Calculated properties

- bare W(110), (cyclopentadienyl)trimethoxohafnium adsorbed on a full inhibitor layer of aniline (bound by aniline → C6H6N* + ½ H2; 2.0 per nm²), 1.48 nm² cell: transition-state theory on r2SCAN+rVV10 (remark: not checked against measurements; with estimated vibrations) Arrhenius desorption activation energy of the intact molecule at 250 °C 1.01 eV, log10 of the frequency factor for molecular desorption in s⁻¹ at 250 °C 18.3, common logarithm of k_des in s⁻¹ for the molecularly adsorbed species leaving intact at 150 °C 6.3, common logarithm of k_des in s⁻¹ for the molecularly adsorbed species leaving intact at 250 °C 8.6, common logarithm of k_des in s⁻¹ for the molecularly adsorbed species leaving intact at 350 °C 10.1
- alpha-GeTe, aluminum at the germanium position (Al(Ge)): HSE06 hybrid DFT d_min(Al–Te), q = +1 2.75 Å, aluminum displacement from the lattice site in the +1 charge state 0.15 Å
- a free-standing (010) film of 6 cation layers cut from polar orthorhombic (Pca21) HfO2, polar axis c, with 1 × (O replaced by 2 F) on each face per 26 Å² cell: r2SCAN on r2SCAN+rVV10 geometries (remark: not checked against measurements) surface formation energy (mean of both faces, relative to the crystal and free HF and H2O at 0 K) 0.4 J m-2, ΔE vs. bulk m-phase (P21/c) and free HF and H2O at 0 K 177.5 meV per cation, bulk energy of the parent phase with respect to monoclinic P21/c bulk 61.7 meV per cation, substitution energy per O replaced with 2 F, relative to the clean slab, with HF as reactant and H2O as by-product (negative if exothermic) -2.723 eV, abs(E_vac(top face) − E_vac(bottom face)) 0.01 eV
- Ir(111), with a quarter layer of O in fcc hollows (2×2), Cl atom (bonded to Mo, and to Ir of the surface; one of 2 alike) of intact adsorbed MoO2Cl2, coverage 0.98 per nm²: r2SCAN+rVV10 (remark: a bond of the surface opens) Cl-Mo bond distance 2.47 Å, d(Cl–Ir_surf) 2.41 Å, z coordinate relative to the highest non-hydrogen atom of the slab without adsorbate 1.2 Å
- polar Pca2₁ phase of Hf0.5Zr0.5O2 with 3.12 cat.% Ca and compensating vacancies on 1.56% of O sites, (111) film, +2% biaxial strain, Zr16Hf15CaO63 SQS cell, homogeneous polarization switching via the tetragonal phase: r2SCAN+rVV10 (remark: the tetragonal structure is no minimum here, so the path may pass by others) saddle-point volume per cation site 34.11 Å³, theoretical bandgap (at the transition state) 4.3 eV
- the reaction Ti(CH3)Cp2* → Ti(CH3)(Cp)* + (Cp)* on Al-terminated Al3Ti(110): harmonic transition-state theory on rev-vdW-DF2 (remark: this method missed its lab check on barriers; DFT didn't follow the whole path) lg(k_fwd/s⁻¹) at 200 °C 0.9, lg(k_fwd/s⁻¹) at 300 °C 3.2, lg(k_fwd/s⁻¹) at 400 °C 4.8, log10 of the reverse rate constant in s⁻¹ at 300 °C, per site at unit coverages 0.4
- Os (space group P6_3/mmc), vacancy-mediated migration of aluminum, occupying the Os lattice site, associated with a missing Os atom: PBEsol on r2SCAN geometries (remark: the same calculation in r2SCAN missed its lab check on differences between solutes) activation energy of diffusion with equilibrium vacancies 6.18 eV, extrinsic diffusion activation energy (fixed vacancy concentration) 2.70 eV
- diamond cubic Si (space group Fd-3m), Ag migration by the interstitial mechanism, path: the lowest for long-range travel, charge +1: DFT (PBEsol) E_m 0.40 eV